Simulation summary

## VCoSi, (110)-oriented slab, film thickness ~12 Å, plane indexed on the ordered lattice
DFT-PBE results
work function: 4.4 eV